Calculated properties

When Ba5Ta3NbO15 (P3m1) is calculated with r2SCAN meta-GGA, the density is 7.500 g/cm³, the mean distance to the nearest neighbour is 2.096 Å, the lattice constant a is 5.808 Å, the lattice constant c is 11.84 Å, the mean distance from Ta to its 3 nearest neighbours is 1.918 Å and the mean distance from Nb to its 3 nearest neighbours is 1.842 Å.
When Ta3VPt12 (Fmm2) is calculated with r2SCAN meta-GGA, the density is 19.77 g/cm³, the mean distance to the nearest neighbour is 2.751 Å, the lattice constant a is 9.113 Å, the lattice constant b is 11.11 Å, the lattice constant c is 9.740 Å and the mean distance from V to its 12 nearest neighbours is 2.776 Å.
When Be6SeS5 (P31m) is calculated with HSE06+D3, the density is 2.502 g/cm³, the mean distance to the nearest neighbour is 2.088 Å, the lattice constant a is 6.011 Å, the lattice constant c is 6.222 Å, the mean distance from Se to its 4 nearest neighbours is 2.227 Å and the mean distance from S to its 4 nearest neighbours is 2.103 Å.
We ran r2SCAN meta-GGA on Y3LuAs2SbBi (Pm) and found that its density is 7.057 g/cm³, its mean distance to the nearest neighbour is 2.951 Å, its lattice constant a is 7.328 Å, its lattice constant b is 4.230 Å, its lattice constant c is 7.416 Å and its β of the conventional cell is 109.2 °.
When K4As3PH4 (P1) is calculated with DFT (PBEsol), the density is 2.252 g/cm³, the mean distance to the nearest neighbour is 1.911 Å, the lattice constant a is 6.116 Å, the lattice constant b is 6.495 Å, the lattice constant c is 8.308 Å and the mean distance from P to its nearest neighbour is 1.463 Å.
We ran r2SCAN meta-GGA on Zr4Ir4Cu4Al3Ga (P-43m) and found that its density is 10.28 g/cm³, its mean distance to the nearest neighbour is 2.713 Å, its lattice constant a is 6.288 Å, its mean distance from Al to its 8 nearest neighbours is 2.718 Å and its mean distance from Ga to its 8 nearest neighbours is 2.738 Å.
We ran HSE06 hybrid DFT on Cs2Ca2H2Cl3F (Fmmm) and found that its density is 3.047 g/cm³, its mean distance to the nearest neighbour is 2.665 Å, its lattice constant a is 9.226 Å, its lattice constant b is 10.11 Å, its lattice constant c is 11.06 Å and its mean distance from F to its 2 nearest neighbours is 2.277 Å.
We ran r2SCAN meta-GGA on NiCu4Ag2Zn (P4/mmm) and found that its density is 9.441 g/cm³, its mean distance to the nearest neighbour is 2.612 Å, its lattice constant a is 5.321 Å, its lattice constant c is 3.690 Å, its mean distance from Cu to its 12 nearest neighbours is 2.644 Å and its mean distance from Ag to its 12 nearest neighbours is 2.644 Å.
When In5AlAs2P4 (P1) is calculated with HSE06 hybrid DFT, the density is 4.737 g/cm³, the mean distance to the nearest neighbour is 2.489 Å, the lattice constant a is 7.195 Å, the lattice constant b is 7.195 Å, the lattice constant c is 7.994 Å and the mean distance from As to its 4 nearest neighbours is 2.592 Å.
We ran r2SCAN meta-GGA on Ti3CAs (Cmcm) and found that its density is 5.577 g/cm³, its mean distance to the nearest neighbour is 2.220 Å, its lattice constant a is 3.273 Å, its lattice constant b is 10.32 Å, its lattice constant c is 8.132 Å and its mean distance from Ti to its 2 nearest neighbours is 2.139 Å.
When Al2Ga4NP3As2 (Pm) is calculated with r2SCAN meta-GGA, the density is 4.211 g/cm³, the mean distance to the nearest neighbour is 2.229 Å, the lattice constant a is 6.575 Å, the lattice constant b is 3.814 Å, the lattice constant c is 9.272 Å and the β of the conventional cell is 90.53 °.
We ran r2SCAN meta-GGA on Co3CuNi (Cm) and found that its density is 9.136 g/cm³, its mean distance to the nearest neighbour is 2.439 Å, its lattice constant a is 7.775 Å, its lattice constant b is 3.553 Å, its lattice constant c is 5.503 Å and its β of the conventional cell is 134.3 °.
We ran r2SCAN meta-GGA on HfTi2Si3 (C2) and found that its density is 6.386 g/cm³, its mean distance to the nearest neighbour is 2.489 Å, its lattice constant a is 8.114 Å, its lattice constant b is 9.520 Å, its lattice constant c is 5.113 Å and its β of the conventional cell is 109.3 °.
We ran r2SCAN meta-GGA on LaYSn2 (Pm) and found that its density is 6.435 g/cm³, its mean distance to the nearest neighbour is 3.128 Å, its mean distance from La to its 7 nearest neighbours is 3.328 Å and its mean distance from Y to its 7 nearest neighbours is 3.317 Å.
When RuPd2Pt6 (Immm) is calculated with r2SCAN meta-GGA, the density is 18.20 g/cm³.
We ran r2SCAN meta-GGA on Cr2Ir3Rh9Pd2 (Fmm2) and found that its density is 13.59 g/cm³, its mean distance to the nearest neighbour is 2.668 Å, its lattice constant a is 7.629 Å, its lattice constant b is 7.630 Å, its lattice constant c is 15.28 Å and its mean distance from Rh to its 12 nearest neighbours is 2.699 Å.
When Ga3SiSn4Bi4 (Cm) is calculated with DFT (PBEsol), the density is 8.648 g/cm³, the mean distance to the nearest neighbour is 2.982 Å, the lattice constant a is 10.03 Å, the lattice constant b is 10.06 Å, the lattice constant c is 6.393 Å and the β of the conventional cell is 112.8 °.
When Pt2AlIn2 (Cm) is calculated with r2SCAN meta-GGA, the density is 11.37 g/cm³, the mean distance to the nearest neighbour is 2.626 Å, the mean distance from In to its 6 nearest neighbours is 2.775 Å and the mean distance from Al to its 6 nearest neighbours is 2.794 Å.
When Sc3Au2AlZn3 (Cm) is calculated with r2SCAN meta-GGA, the density is 7.824 g/cm³, the mean distance to the nearest neighbour is 2.658 Å, the lattice constant a is 9.909 Å, the lattice constant b is 4.389 Å, the lattice constant c is 8.314 Å and the β of the conventional cell is 118.0 °.
We ran DFT (PBEsol) on BeZnSnGeP4 (I-4) and found that its density is 4.094 g/cm³, its mean distance to the nearest neighbour is 2.272 Å, its lattice constant a is 5.385 Å, its lattice constant c is 10.90 Å, its mean distance from Be to its 4 nearest neighbours is 2.198 Å and its mean distance from Zn to its 4 nearest neighbours is 2.333 Å.
We ran HSE06+D3 on SnCdSe2 (R3m) and found that its density is 5.247 g/cm³, its mean distance to the nearest neighbour is 2.654 Å and its mean distance from Cd to its 4 nearest neighbours is 2.654 Å.
When Ba4In4AsP3 (Pm) is calculated with r2SCAN meta-GGA, the density is 5.276 g/cm³, the mean distance to the nearest neighbour is 2.829 Å, the lattice constant a is 7.764 Å, the lattice constant b is 5.041 Å, the lattice constant c is 9.461 Å and the β of the conventional cell is 90.45 °.
We ran DFT (PBEsol) on Ni2Co4PdPt (Pm) and found that its density is 11.55 g/cm³, its mean distance to the nearest neighbour is 2.451 Å, its mean distance from Pd to its 12 nearest neighbours is 2.613 Å and its mean distance from Pt to its 12 nearest neighbours is 2.610 Å.
We ran r2SCAN meta-GGA on Zr5Te3S (Cm) and found that its density is 6.670 g/cm³, its mean distance to the nearest neighbour is 2.789 Å, its lattice constant a is 15.10 Å, its lattice constant b is 3.788 Å, its lattice constant c is 10.44 Å and its β of the conventional cell is 133.4 °.
We ran r2SCAN meta-GGA on AgAuIn2Sn2 (P-4m2) and found that its density is 8.662 g/cm³, its mean distance to the nearest neighbour is 2.883 Å, its mean distance from Ag to its 8 nearest neighbours is 2.890 Å and its mean distance from Au to its 8 nearest neighbours is 2.882 Å.
We ran r2SCAN meta-GGA on CoCu3Au4In4 (P2/m) and found that its density is 10.98 g/cm³, its mean distance to the nearest neighbour is 2.616 Å, its lattice constant a is 5.573 Å, its lattice constant b is 6.728 Å, its lattice constant c is 6.041 Å and its β of the conventional cell is 91.47 °.
When Nb4Se3S5 (Cm) is calculated with r²SCAN+D3(BJ), the density is 5.223 g/cm³, the mean distance to the nearest neighbour is 2.502 Å, the lattice constant a is 11.81 Å, the lattice constant b is 6.824 Å, the lattice constant c is 6.064 Å and the β of the conventional cell is 90.70 °.
When NbMoN2 (P-31m) is calculated with r2SCAN meta-GGA, the density is 8.666 g/cm³, the mean distance to the nearest neighbour is 2.198 Å, the lattice constant a is 5.008 Å, the lattice constant c is 5.740 Å, the mean distance from Mo to its 6 nearest neighbours is 2.200 Å and the mean distance from Nb to its 6 nearest neighbours is 2.203 Å.
When Ba2SrNb2O8 (R-3m) is calculated with r2SCAN meta-GGA, the density is 5.083 g/cm³, the mean distance to the nearest neighbour is 2.008 Å, the lattice constant a is 6.030 Å, the lattice constant c is 21.04 Å, the mean distance from Ba to its 4 nearest neighbours is 2.658 Å and the mean distance from Sr to its 4 nearest neighbours is 2.679 Å.
We ran r2SCAN meta-GGA on PbGe3Te12 (I4/mmm) and found that its density is 6.598 g/cm³, its mean distance to the nearest neighbour is 3.097 Å, its lattice constant a is 8.864 Å, its lattice constant c is 12.53 Å, its mean distance from Pb to its 6 nearest neighbours is 3.231 Å and its mean distance from Ge to its 6 nearest neighbours is 3.102 Å.
When BiSbS4 (Cm) is calculated with HSE06+D3, the density is 5.275 g/cm³, the mean distance to the nearest neighbour is 2.358 Å, the lattice constant a is 15.50 Å, the lattice constant b is 3.959 Å, the lattice constant c is 11.61 Å and the β of the conventional cell is 125.8 °.
We ran r2SCAN meta-GGA on Mg6Sb2N (Fm-3m) and found that its density is 3.856 g/cm³, its mean distance to the nearest neighbour is 2.371 Å, its lattice constant a is 8.857 Å and its mean distance from Sb to its 12 nearest neighbours is 3.132 Å.